r2SCAN+D4 gives P4N6O (Pnnm) a formation energy from the elements of -0.70 eV atom⁻¹.
r2SCAN+SOC predicts that AgTi₂Zr₂ (Cmmm, no. 65) (remark: doubtful: it includes the strain energy of another functional's geometry) has a formation energy from the elements of 0.02 eV atom⁻¹.